Crystal  Symmetry  Functional  Mass per unit volume [g/cm3]  E_hull (compound itself excluded from the hull) [meV atom⁻¹]  E_coh per atom [eV per atom]  N(E_F) [per eV per atom]
sodium lithium nickel hydride (NaLiNiH4)  Pmmm  r2SCAN  2.24  34  2.64  0.07